Calculated properties

Q: What does r2SCAN+rVV10 give for an adsorbed nickel cluster of 3 atoms on clean NiAl(110) (most stable isomer lying flat on the surface)?
A: The minimum intra-cluster Ni-Ni bond length is 2.35 Å, the shortest bond length to surface Ni is 2.33 Å, the Σq_Bader over the cluster atoms is -1.07 e, the net Hirshfeld spin moment of the cluster is 2.6 Bohr magnetons and the cluster adhesion energy referenced to the unrelaxed gas-phase cluster in its supported shape (positive means bound) is 7.42 eV.